* CrB-type BMo, (111) surface: r2SCAN meta-GGA E_vac − EF 4.7 eV